Task: estimate the PBEsol result for Cu substituting for Al at the coincidence interface of RuAl(110) with Si-terminated 3C-SiC(111) (one solute atom per 1.64 nm², matched at 13:20 surface cells, rotated by 16.1°, SiC strained by 0.8% and -1.3%) (remark: not checked against measurements; an idealized interface, with no sites tried inside the SiC).
Answer: lowest segregation energy, referenced to a substitutional site in bulk RuAl (negative values favour segregation) -0.85 eV